Simulation summary

Gd2ZrO5 (Cmcm) by SevenNet-l3i5 (machine-learned potential) -> G_VRH 42.19 GPa, isotropic Young's modulus in the Voigt–Reuss–Hill (VRH) scheme 114.5 GPa, VRH Poisson's ratio 0.357, polycrystalline longitudinal sound velocity 5.586 km s⁻¹, speed of sound (shear waves, polycrystal) 2.631 km s⁻¹, Debye temperature from elastic wave velocities 346.0 K
Fe5Ni7 (C2/m) by MACE-MPA-0 (machine-learned potential) -> G_VRH 79.17 GPa, isotropic Young's modulus in the Voigt–Reuss–Hill (VRH) scheme 207.2 GPa, VRH Poisson's ratio 0.308, polycrystalline longitudinal sound velocity 5.842 km s⁻¹, speed of sound (shear waves, polycrystal) 3.074 km s⁻¹, Debye temperature from elastic wave velocities 454.8 K
BeHgZn3Te5 (Imm2) by MACE-MPA-0 (machine-learned potential) -> G_VRH 20.68 GPa, isotropic Young's modulus in the Voigt–Reuss–Hill (VRH) scheme 54.18 GPa, VRH Poisson's ratio 0.310, polycrystalline longitudinal sound velocity 3.582 km s⁻¹, speed of sound (shear waves, polycrystal) 1.879 km s⁻¹, Debye temperature from elastic wave velocities 202.3 K
Lu3Ni2PdPb3 (P-62m) by SevenNet-l3i5 (machine-learned potential) -> G_VRH 20.85 GPa, isotropic Young's modulus in the Voigt–Reuss–Hill (VRH) scheme 57.73 GPa, stiffness matrix element C11 110.6 GPa, stiffness matrix element C12 74.16 GPa, stiffness matrix element C13 72.71 GPa, stiffness matrix element C33 91.61 GPa
YPb3 (Pm-3m) by PET-OMAD-S (machine-learned potential) -> G_VRH 8.72 GPa, isotropic Young's modulus in the Voigt–Reuss–Hill (VRH) scheme 24.81 GPa, stiffness matrix element C11 55.03 GPa, stiffness matrix element C12 52.50 GPa, stiffness matrix element C44 23.36 GPa, VRH Poisson's ratio 0.422
V2Ni13 (P-1) by MEAM (force field) -> G_VRH 92.90 GPa, isotropic Young's modulus in the Voigt–Reuss–Hill (VRH) scheme 239.2 GPa, VRH Poisson's ratio 0.287, polycrystalline longitudinal sound velocity 6.128 km s⁻¹, speed of sound (shear waves, polycrystal) 3.348 km s⁻¹, Debye temperature from elastic wave velocities 491.7 K
K2AgAuS2 (C2/m) by PET-OMat-S+D3(BJ) (machine-learned potential) -> G_VRH 10.67 GPa, isotropic Young's modulus in the Voigt–Reuss–Hill (VRH) scheme 27.51 GPa, VRH Poisson's ratio 0.290, polycrystalline longitudinal sound velocity 2.744 km s⁻¹, speed of sound (shear waves, polycrystal) 1.493 km s⁻¹, Debye temperature from elastic wave velocities 167.7 K
Sr2PAt (R-3m) by r2SCAN meta-GGA -> G_VRH 19.16 GPa, isotropic Young's modulus in the Voigt–Reuss–Hill (VRH) scheme 47.51 GPa, stiffness matrix element C11 62.69 GPa, stiffness matrix element C12 16.98 GPa, stiffness matrix element C13 17.33 GPa, stiffness matrix element C33 47.46 GPa
ordered Ti2In0.5Ga0.5 (C2/m) by SevenNet-0 (machine-learned potential) (remark: doubtful: it relaxed to a cell whose proportions differ from the given one's by over 8%) -> G_VRH 17.84 GPa, isotropic Young's modulus in the Voigt–Reuss–Hill (VRH) scheme 50.60 GPa, VRH Poisson's ratio 0.418, polycrystalline longitudinal sound velocity 4.623 km s⁻¹, speed of sound (shear waves, polycrystal) 1.736 km s⁻¹, Debye temperature from elastic wave velocities 225.6 K
V2MoAu (P4/mmm) by PET-OMat-S (machine-learned potential) -> G_VRH 60.04 GPa, isotropic Young's modulus in the Voigt–Reuss–Hill (VRH) scheme 162.3 GPa, stiffness matrix element C11 274.6 GPa, stiffness matrix element C12 147.5 GPa, stiffness matrix element C13 143.6 GPa, stiffness matrix element C33 228.5 GPa
ordered Al0.5In0.5O (I4mm) by MACE-MPA-0+D3(BJ) (machine-learned potential) -> G_VRH 40.21 GPa, isotropic Young's modulus in the Voigt–Reuss–Hill (VRH) scheme 106.9 GPa, enthalpy of mixing ΔH_mix from the I4/mmm end members InO and AlO -14.02 meV atom⁻¹, VRH Poisson's ratio 0.329
Ta2W3 (P4/mmm) by EAM (force field) -> G_VRH 113.4 GPa, isotropic Young's modulus in the Voigt–Reuss–Hill (VRH) scheme 296.3 GPa, stiffness matrix element C11 381.9 GPa, stiffness matrix element C12 191.1 GPa, stiffness matrix element C13 192.2 GPa, stiffness matrix element C33 381.4 GPa [lab value: Ta0.4W0.6 (alloy, Im-3m): Young's modulus 290 GPa (polycrystal, powder metallurgy, read from smoothed curve)]